{"formula": "the reaction HfCp2NCl* → HfCp2N* + Cl* on Hf/N-terminated HfN(100)", "xc": "rev-vdW-DF2", "remark": "this method puts whole depositions too far uphill; an adsorbate's ring lies on the surface, and has nearly left its metal", "energy change of the surface reaction, each species adsorbed on its own [eV]": -0.47}
{"formula": "V-substituted Si3Ge (P-4m2, 2.08% of Si atoms replaced, dopant density 7.5×10²⁰ cm⁻³)", "case": "long-range-ordered alloy, q = 0 dopant with periodic images, nearest neighbors 2 Si and 2 Ge, r2SCAN lattice of the undoped host, site point group mm2, no SOC", "xc": "r2SCAN", "remark": "not checked against measurements; another form is close in energy, and other methods may prefer it; other states lie between the host-like edges", "computed Eg between filled and empty bands (doped supercell, sampled k-points) [eV]": 0.090}
{"formula": "vitreous GeSe", "case": "reaction Ge-Se + H2 → Ge-H + H-Se of one molecule with one Ge-Se bond, for the bond with the lowest-lying transition state identified", "xc": "rev-vdW-DF2 on r2SCAN+rVV10 geometries", "remark": "barely checked against measurements; a learned potential made the glass; probably about 0.2 eV too low, to judge by coupled cluster on molecules; a higher saddle may lie on the way", "activation energy relative to the molecule's lowest-energy state next to the bond [eV]": 0.87}
{"formula": "the aqueous cleavage of the Si-O bond of Si(OH)3-OH by acid hydrolysis with H3O⁺", "case": "4 further explicit waters, etchant at 1 mol/L, associative path", "xc": "ωB97M-V/SMD//B3LYP-D4", "remark": "this method missed its lab check; probably too high, as the hydronium must stay beside the bond", "gas-phase electronic energy component of the Gibbs free energy of activation at 25 °C [kJ/mol]": -16.1, "continuum solvation contribution to the Gibbs energy of activation at 25 °C [kJ/mol]": 17.5, "zero-point component ΔE_ZPE of the Gibbs activation energy at 25 °C [kJ/mol]": 10.1, "ΔH_therm contribution to ΔG‡(25 °C) [kJ/mol]": -5.5, "entropic barrier −TΔS‡ at 25 °C [kJ/mol]": 63.0}
{"formula": "Nb2N", "sg": "P-31m, #162", "case": "substitutional In on the Nb site (In_Nb), Δμi ≤ 0 and vacancy E_f ≥ 0 as the only bounds on the rich limits, no limits from other compounds", "xc": "PBEsol on r2SCAN geometries", "remark": "not checked against measurements", "heat of solution of bulk indium at the Nb-rich limit [eV]": 2.99, "heat of solution of bulk indium at the N-rich limit [eV]": 1.38}
{"formula": "wurtzite AlN", "sg": "P63mc, #186", "case": "Si–vacancy complex (Si_Al–V_Al), charge 0, spin 1, about C1 symmetry, nucleus: Al with 4 N at 1.87 to 1.90 Å, 1.87 Å from the atom with the most spin", "xc": "PBEsol on HSE06 geometries", "remark": "the isotropic part lacks core polarization", "isotropic ²⁷Al HFCC [MHz]": -11.6, "²⁷Al anisotropic hyperfine constant b (A∥ = a + 2b) [MHz]": 0.40}
{"formula": "LiF(100) facet", "case": "ligand transfer F* + HBr → Br* + HF, which hands Br to a top Li atom (originally bonded to 5 F), 1.18 nm² slab cell", "xc": "r2SCAN+rVV10", "remark": "the saddle may be that of another motion", "Bader charge of the reacting Li at the TS [e]": 0.91, "Bader charge of the reacting F at the TS [e]": -0.80, "Bader charge of the reacting H at the TS [e]": 0.66, "Bader charge of the reacting Br at the TS [e]": -0.77}
{"formula": "bare rutile GeO2(110)", "case": "ordered monolayer of the alcohol C4H10O (R-OH → RO* + H*, R = butyl, H* on a surface anion), 3-molecule cell, 4.2 molecules/nm²", "xc": "rev-vdW-DF2", "remark": "this kind of calculation missed its lab check; sensitive to the slab's thickness; protons moved, so the layer isn't quite the equation's product", "adlayer thickness from the outermost atom of the uncoated surface to that of the adsorbates, disregarding hydrogen [Å]": 4.6}
{"formula": "reaction CH2CCH(CH2)O* + O* → CH2CH(O)CCH* + OH* on the Ir(100) surface", "xc": "harmonic transition-state theory on optB88-vdW//rev-vdW-DF2", "remark": "the same calculation in rev-vdW-DF2 missed its lab check on barriers", "lg(kf/s⁻¹) at 200 °C, site-normalised, unit coverages": 4.8, "lg(kf/s⁻¹) at 300 °C, site-normalised, unit coverages": 6.2, "lg(kf/s⁻¹) at 400 °C, site-normalised, unit coverages": 7.2, "log10 of the backward rate constant in site⁻¹ s⁻¹ at 300 °C and unit coverages": 3.8}
{"formula": "alpha-cristobalite SiO2 (101) surface carrying 4.9 × 10¹⁴ single silanols/cm²", "case": "band of the Si-O stretch of OH bonded to Si (the higher in wavenumber of 2 such; one mode per cell) at the reacting site before the step O-Hf(C5H5)(NMe2)2* → O-HfH(C5H5)(NMe2)* + MeN=CH2 (earlier: HfCp(NMe2)3 binds at O-H and loses NMe2 as HNMe2), 1.6 nm² per periodic cell", "xc": "PBEsol", "avg. bond length (stretching bonds) [Å]": 1.612}
{"formula": "amorphous Ga-Zn-O with Ga:Zn = 2:1", "case": "O atom (bonded to 3 Ga; 2.67 Å from the defect) at an O vacancy with one H 3.0 Å away (charge -1; as H on metal; the missing O was bonded to 2 Ga and 2 Zn; the metals nearest to the vacant site are Ga at 1.1 Å, Ga at 1.7 Å, Zn at 2.5 Å, Ga at 3.2 Å and Zn at 3.4 Å)", "xc": "r2SCAN", "remark": "not checked against measurements; a learned potential made the glass; metals trap two of the electrons; includes a lasting rearrangement of the glass; without the cell's charged background, about 0.2 eV higher per unit of positive charge; with the core hole its sign may differ", "ΔEB(O 1s, initial state) with respect to the pristine-film O average [eV]": 0.46, "ΔEB(O 1s, initial state) with respect to the same site in the defect-free cell [eV]": 0.02}
{"formula": "HfO2(-111) (monoclinic, fluorinated, F coverage 18.3 nm⁻²)", "case": "C atom (bonded to 2 H and C, and to Hf of the surface) of intact adsorbed AlEt3, adsorbed at an areal density of 0.76/nm²", "xc": "PBEsol ΔSCF on r2SCAN+rVV10 geometries", "remark": "not checked against measurements; the surface is metastable, as it has a lower form; partly dissociated, with a bond stretched by over 18%; a bond of the surface opens", "carbon 1s core-electron binding energy shift (ΔCEBE) from C bonded to 2 H, C and Al in an isolated Al(C₂H₅)₃ molecule [eV]": 0.79}
{"formula": "hydroxylated rutile SnO2(110), with 4.7 terminal OH and 4.7 bridging OH per nm²", "case": "reaction O-SnBr3* + H2O → O-SnBr2(OH)* + HBr (co-reactant's ligand exchange; following O-H* + SnBr4 → O-SnBr3* + HBr; the grafted Sn is bonded to one O and one OH of the surface), 1.29 nm² cell", "xc": "r2SCAN+rVV10", "remark": "not checked against measurements; sensitive to the slab's thickness", "adsorption energy prior to reaction, negative for binding [eV]": -0.71, "reaction energy from separated reactants to separated products [eV]": 0.46, "reaction energy from separated reactants to adsorbed products, before desorption [eV]": 0.15, "E_des (product) [eV]": 0.31}
{"formula": "single CuInP2S6-type layer of CuInP2Se6", "case": "-2% in-plane biaxial strain, relaxation started from the polar phase, upward polarization", "xc": "PBEsol with spin-orbit coupling", "remark": "not checked against measurements; another form is lower than the polar one", "VB edge position at Γ relative to E_vac on the upper side [eV]": -5.101, "E_CBM(Γ) − E_vac (top side) [eV]": -4.134}
{"formula": "RhAl(110)/O-terminated α-quartz SiO2(0001) coincidence interface with Cu substituted on Rh sites", "case": "lowest-energy site, one solute atom per 1.25 nm², 10:6 surface unit cell match, twist angle 0°, SiO2 strain 0.9% and -1.1%", "xc": "r2SCAN", "remark": "an idealized interface, with no sites tried inside the SiO2; the partner has distorted", "solute-to-nearest-Rh distance for the Cu solute [Å]": 2.56, "solute-to-nearest-Al distance for the Cu solute [Å]": 2.81, "solute-to-nearest-O distance for the Cu solute [Å]": 3.13, "Bader charge of the Cu solute [e]": 0.10, "copper solute atomic volume from Voronoi analysis [Å^3]": 16.6}
{"formula": "fluorinated β-Ga2O3(010) with 2.9 terminal and 8.7 bridging F per nm²", "case": "etch step HCl(g) → Cl (on 1 Ga) + H (on 1 O) (HCl splitting its H-Cl bond, starting over Ga and O), A_cell = 1.37 nm²", "xc": "r2SCAN+rVV10", "remark": "the surface is metastable, as it has a lower form", "scissile Cl–H bond length in the transition structure [Å]": 1.45, "lower bound on the imaginary frequency of the transition state [cm⁻¹]": 563}
{"formula": "ZnO (space group P6_3mc) doped with 5.9×10²⁰ cm⁻³ of Sc replacing 1.39% of the Zn atoms", "case": "neutral dopants arranged periodically, fixed undoped r2SCAN cell, without spin-orbit interaction", "xc": "TASK on r2SCAN geometries", "remark": "not checked against measurements", "electron Fermi energy (EF − Ec) from the unperturbed host band structure at the same carrier concentration [eV]": 0.789, "Fermi-level DOS of the undoped crystal in the rigid-band approximation (RBA) at the same electron density n [per eV per cm³]": 1.4e+21}
{"formula": "CH3CH2I* → CH2CH2I* + H* on Ru(0001) precovered with 9.8 CO/nm²", "case": "slab cell with a surface area of 1.02 nm²", "xc": "optB88-vdW//rev-vdW-DF2", "remark": "the same calculation in rev-vdW-DF2 missed its lab check on clean surfaces' barriers; an adsorbed state may be short-lived; only an estimate, as no saddle converged; further bonds break past the saddle", "reverse Ea relative to isolated adsorbed products [eV]": 0.44}
{"formula": "bare Cu2O(111)", "case": "C atom (in C2H5Zn; bonded to 2 H, C and Zn) of reacted ZnEt2 (split into C2H5Zn (on Cu and O) and C2H5O (with O from the slab, with no bond to the surface)), coverage 0.81 per nm²", "xc": "PBEsol ΔSCF on r2SCAN+rVV10 geometries", "remark": "its lab check passed, but had no case like this; another termination may be more stable; the surface is metastable, as it has a lower form; includes a rearrangement of the slab; other products may be lower", "C 1s binding energy (referenced to the vacuum level of the adsorbate-free surface, calibrated to one measured line) [eV]": 289.35}
{"formula": "TiAlN2", "sg": "I41/amd, #141", "case": "interstitial Ar (Ar_i), Ar replaces N and the displaced N goes off-lattice (lowest-energy site), neighbours 3 Al/5 N/3 Ti", "xc": "r2SCAN", "remark": "rough, from a coarse k-mesh", "trace of the relaxation volume tensor [Å^3]": 23.2}
{"formula": "reaction TiCpCl3(g) + 1/2 H2(g) + NH3(g) → TiN(s) + CpH(g) + 3 HCl(g)", "xc": "optB88-vdW//rev-vdW-DF2", "remark": "this method missed its lab check, putting depositions too far uphill", "ZPE-uncorrected reaction energy (electronic energies only) [eV]": 1.98, "reaction free energy ΔG(T = 200 °C, pi = 1 bar for each gas) [eV]": 0.82, "reaction free energy ΔG(T = 300 °C, pi = 1 bar for each gas) [eV]": 0.64, "reaction free energy ΔG(T = 400 °C, pi = 1 bar for each gas) [eV]": 0.45}
{"formula": "zircon-type ZrSiO4", "case": "O monovacancy (V_O), total spin moment of 0 μB in the +2 charge state and 1 μB in the +1 charge state", "xc": "r2SCAN", "remark": "one charge is never the lowest (negative U); one vibration describes it poorly; such values missed their lab check", "dimensionless Huang–Rhys coupling constant S for the defect relaxing in charge state +2 from its charge +1 geometry": 33, "1D effective phonon energy ħΩ, charge +2, +2/+1 CCD [meV]": 72, "dimensionless Huang–Rhys coupling constant S for the defect relaxing in charge state +1 from its charge +2 geometry": 35, "1D effective phonon energy ħΩ, charge +1, +2/+1 CCD [meV]": 45}
{"formula": "cubic Y2O3", "sg": "Ia-3", "case": "Ca on Y's site next to a vacancy of O, charge 0, spin 1/2, on the Y site with 6 O at a mean 2.28 Å, about C1 symmetry, nucleus: Y with 5 O at 2.20 to 2.31 Å, 4.24 Å from the atom with the most spin", "xc": "r2SCAN on HSE06 geometries", "remark": "the isotropic part lacks core polarization", "isotropic part of the ⁸⁹Y hyperfine tensor [MHz]": -73.8, "A_dip(⁸⁹Y) (A∥ = A_iso + 2A_dip) [MHz]": -5.34}
{"formula": "gaseous GeH2(OMe)", "case": "name: dihydrido(methoxo)germanium", "xc": "binary-encounter-Bethe (BEB) theory on G0W0 levels//ωB97X-D3(BJ)", "remark": "not checked against measurements", "energy of the electron-impact ionisation cross-section maximum [eV]": 71}